First-principles data

1. Tl(10-10)/single-layer WS2 contact: r2SCAN+rVV10 with HSE06 band edges (remark: this method failed a lab check: a barrier's change between two contacts, against spectra) electron Schottky barrier 0.328 eV, hole Schottky barrier 1.74 eV